Simulation summary

amorphous InGaZnO4 of low density (4.75 g/cm³), O atom (bonded to 3 In and 1 Zn; 2.86 Å from the defect) at an O vacancy holding one H (charge -1; as H on metal; the missing O was bonded to 2 In and 1 Ga; nearest metals Ga at 1.7 Å, In at 2.6 Å, Ga at 3.2 Å, Zn at 3.3 Å and In at 3.5 Å) | r2SCAN (remark: not checked against measurements; a learned potential made the glass; it may ionize in a larger cell; metals trap two of the electrons, and in HSE06 such forms are almost never as stable as charge +1; without the cell's charged background, about 0.2 eV higher per unit of positive charge; with the core hole its sign may differ) | initial-state O 1s binding energy relative to the average for oxygen in the defect-free film 0.24 eV | change in the atom's initial-state O 1s binding energy on introducing the defect 0.19 eV